| Compound | Space group | Method | QP energy gap at the vertex-corrected QSGW level [eV] | Eg^dir (QSGW + vertex) [eV] | experimental value |
|---|---|---|---|---|---|
| anorpiment (As2S3) | P-1 | QSGW with the vertex | 3.11 | 3.36 | As2S3 (amorphous): optical gap 2.32 eV (300 K, liquid quenched); As2S3 (phase not stated): smallest direct gap 2.9 eV (single crystal, optical absorption and reflectivity) |